DFT results

DFT (PBEsol) run on NaCd2GaSeS3 [Cm] finished: low-frequency dielectric constant = 9.1
r2SCAN+D3(BJ) run on CsHO [Cmc21], +3% biaxial strain in the (001) plane, other dimensions held finished: low-frequency dielectric constant = 12.9
r2SCAN+D4 run on RaInO₆I [P312] finished: low-frequency dielectric constant = 9.3
DFT (PBEsol) run on gallium aluminum phosphide Ga₂Al₅P₇ [R3m] finished: low-frequency dielectric constant = 11.1
DFT (PBEsol) run on PbZn₃TeS₃ [Pm] finished: low-frequency dielectric constant = 13.1
r2SCAN+D3(BJ)-ATM run on Y₂Ge₂O₇ [P2₁/m] finished: low-frequency dielectric constant = 10.0
DFT (PBEsol) run on strontium tin sulfide SrSnS₃ [Pnma], cell parameters taken from CaSnS₃ (remark: doubtful) finished: low-frequency dielectric constant = 26.1
r2SCAN meta-GGA run on Be₄Si₃CN₈ [C2], -3.6% uniaxial strain parallel to [001] finished: low-frequency dielectric constant = 8.4